Computed values

HSE06+BSE run on ZnAl2O4 spinel in Fd-3m, -3% biaxial strain in the (110) plane finished: n at 589 nm including e–h interaction = 1.820; vs experimental value: unstrained ZnAl2O4 (spinel, Fd-3m): refractive index 1.805 (at 589 nm, artificial)
HSE06+BSE run on MgCdS2 in P-4m2 finished: n at 589 nm including e–h interaction = 2.453